First-principles data

[PBE0-D3(BJ) on r2SCAN+rVV10 geometries] a-Si:H supercell of composition H₁₂Si₁₀₈ (hydrogen atomic fraction 10%), reaction Si-Si + H2 → Si-H + H-Si of one molecule with one Si-Si bond, at one 2.43 Å bond picked for a low product, with the attacked Si bonded to 4 Si, and the leaving Si to 4 Si at angles of 62°, 91° and 119° to the bond (remark: not checked against measurements; a learned potential made the glass; some cells of the glass have a lower form): initial-state energy (molecule next to the bond) referenced to the free gas and the bare glass = 0.09 eV